| compound | space group | method | result |
|---|---|---|---|
| NaSbSe<sub>3</sub> | C2/m | HSE | density 4.106 g/cm³; mean distance to the nearest neighbour 2.571 Å; lattice constant a 12.54 Å; lattice constant b 8.054 Å; lattice constant c 7.235 Å; β of the conventional cell 122.3 ° |
| Cd<sub>2</sub>Al<sub>3</sub>InO<sub>8</sub> | R-3m | r²SCAN | density 5.795 g/cm³; mean distance to the nearest neighbour 1.981 Å; lattice constant a 5.938 Å; lattice constant c 15.44 Å; mean distance from Al to its 6 nearest neighbours 1.944 Å; mean distance from In to its 6 nearest neighbours 2.157 Å |